First-principles data

With r2SCAN+rVV10, we obtain for the band of the C-C stretch of CH3 bonded to C (mixed with the N-C stretch of CH2 bonded to C and N; the lower in wavenumber of 2 such; one mode per cell) at the reacting site before the step O-H* + (O)2Hf(NEtMe)2* → (O)3Hf(NEtMe)* + HNEtMe (earlier: Hf(NEtMe)4 binds at O-H and loses NEtMe as HNEtMe, then the grafted group loses NEtMe as HNEtMe to another O-H) on amorphous SiO₂ surface model (OH coverage = 4.1 nm⁻²) (1.5 nm² supercell) (remark: such values missed their lab check in r2SCAN+rVV10; one small patch, and a learned potential made the glass) a harmonic wavenumber of 899 cm⁻¹ and a harmonic frequency of the deuterated isotopologue (D replacing H) of 742 cm⁻¹.